Ho3TlTe2 in No. 71 by r2SCAN+rVV10 (remark: 4f moments left out) => net spin moment 0.00 μB/atom
HgAu in No. 194 by DFT-r2SCAN => rigidity modulus 11 GPa, Young modulus 33 GPa
La4Ti3O12 in R-3, (0001) surface by band alignment (HSE06, as a correction to r2SCAN+rVV10) => CBM energy above the H⁺/H₂ level at pH 7 (HSE06) 2.44 eV, HSE06 driving force for water oxidation at pH 7 0.90 eV, lower of the HER and OER driving forces at pH 7 for the most stable facet (HSE06) 0.90 eV
TcHf7Mg16O32 (11-1) surface in No. 12 by DFT-r2SCAN => surface energy γ 1.32 J/m2
dhcp Sm in P63/mmc by DFT-r2SCAN => ρ_calc 7.33 g/cc, total density of states (TDOS) at EF 1.16 per eV per atom [experiment: Sm (hexagonal): density 7536 kg/m³, or 7.536 g/cm³]
SnCdNa2 (0001) surface in No. 194 by RPBE => non-dissociative N2 adsorption energy with the RPBE functional -0.09 eV
InZnAsSe in No. 160 by DFT-HSE06 => net spin moment 0.00 μB/atom
Zn3CuSr3 in No. 12 by DFT-r2SCAN => rigidity modulus 10 GPa, Young modulus 28 GPa
BeLi2GeO4 in No. 82 by DFT-r2SCAN => net spin moment 0.00 μB/atom
BaGa2As2 in P21/c by DFT-HSE06 => E_f -0.77 eV per atom
Al2CaSi2 (103) surface in No. 139 by DFT-r2SCAN => surface energy γ 0.57 J/m2
Nb5S2 in No. 139 by DFT-r2SCAN => theoretical VBM–CBM gap 0.00 eV
AlCo3Si5 (11-2) surface in No. 15, ISPIN = 1 by DFT-r2SCAN => work function φ 4.97 eV
ScLaSe3 in No. 62 by HSE06+D3 => theoretical VBM–CBM gap 0.55 eV
PdSrTeO6 in No. 149, point defect Pd(i) by r2SCAN, against HSE06's band edges => donor level below the CBM 1.16 eV, acceptor ionisation energy (EA − EV) 3.13 eV, depth of the deepest CTL from the closest band edge 1.59 eV
Sc15Sr16TlO40 in No. 8 by DFT-HSE06 => theoretical VBM–CBM gap 4.37 eV